DFT results

We ran LDA on neutral Ga$_{\mathrm{Se}}$ (site 4 of 7) in In$_5$Ga$_3$TeSe$_7$ (Pm) (pure-element reservoirs, 32-atom supercell) (remark: doubtful: it includes the strain energy of another functional's geometry) and found that its formation energy is 2.7 eV.

When the (001) surface of RhGe (Pnma) (12.9 Å film) is calculated with PET-OMAD-S (machine-learned potential), the surface energy σ is 1.7 J m⁻².

When SrCaTa$_2$N$_2$O$_4$ (Pm) is calculated with r2SCAN, the heat of formation is -2.7 eV per atom.

We ran r2SCAN+SOC on a (100)-oriented Ta$_4$In surface (C2/m) (13.5 Å thin film) (remark: doubtful: it includes the strain energy of another functional's geometry) and found that its surface energy σ is 3.4 J m⁻².

We ran HSE06 on a (100)-oriented Zr$_5$TiC$_6$ surface (C2/m) (20.8 Å thin film) (remark: doubtful) and found that its electron work function is 4.2 eV.

We ran PBEsol on the (10-10) surface of Co2AuCuSn4 (P-3m1) (10.5 Å film) and found that its surface energy σ is 1.2 J m⁻².

We ran PBEsol on Co$_3$NiSi$_8$ (C2/m) and found that its near-Fermi-level density of states (DOS, window half-width ≈ 0.4 eV) is 0.275 states/eV per atom.

When rock-salt InAs is calculated with r2SCAN+D3(BJ), the near-Fermi-level density of states (DOS, window half-width ≈ 0.4 eV) is 0.495 states/eV per atom.

We ran PBEsol+DMFT on a (100) film of Fe2RhAu (about 8 Å thick ({110} on the underlying tetragonal axes), with Zn for the outermost Au) and found that its maximum long-time d-shell magnetic moment in the paramagnetic phase is 2.736 Bohr magnetons and its maximum equal-time d-shell moment is 2.878 Bohr magnetons.

When Ti$_3$Ni$_4$Si$_4$ (C2/m) is calculated with PBE0 (remark: doubtful), the theoretical maximum bandgap in the neighbourhood of the Fermi energy is 0.538 eV and the theoretical gap between the highest occupied and lowest unoccupied levels is 0.538 eV.

When a (100)-oriented YCo$_2$Si$_2$ surface (I4/mmm) (3.8 Å thin film) is calculated with vdW-DF3-opt2, the near-Fermi-level density of states (DOS, window half-width ≈ 0.2 eV) is 0.951 states/eV per atom.

We ran HSE06 on the (11-20) surface of LaTlSeTe (R3m) (6.7 Å film) and found that its theoretical VBM–CBM gap is 1.6 eV.